Simulation summary

According to LDA, a parallel bilayer of InSe in AbbA BccB stacking (at +1% biaxial strain, sites lettered from the bottom, anions in capitals) (remark: not checked against measurements) has an E<sub>VBM</sub> − E<sub>vac</sub> (top side) of -5.746 eV and a CBM vs. vacuum (top surface) of -4.847 eV.
According to r2SCAN+rVV10, the antipolar Pbca phase of Hf<sub>0.5</sub>Zr<sub>0.5</sub>O<sub>2</sub> with Ga substituted on 6.25% of the cation sites and 1.56% of the O sites vacant for charge compensation (clamped to the polar phase's (111) plane at +2% biaxial strain, in its own lowest orientation, one quasi-random Hf15Zr15Ga2O63 cell) (remark: not checked against measurements) has a relative energy with respect to the ferroelectric Pca2_1 film of 3.4 meV per formula unit.
At the RPBE on rescaled r2SCAN geometries level, a free-standing 2.9 nm thick (110) film of Mo (Im-3m) (13 atomic layers, with 7.1 H atoms/nm² adsorbed in an ordered layer on the top face) (remark: not checked against measurements) shows an adsorption energy per H atom relative to ½ H<sub>2</sub> (negative = bound, no ZPE) of -0.61 eV.
At the rev-vdW-DF2 level, cyclopentadienyl dissociation to cyclo[CCHCHCHCH] + H on NiAl(110) (Al/Ni-terminated, all species adsorbed) (remark: not checked against measurements) shows a reaction energy with each species adsorbed separately of 0.32 eV.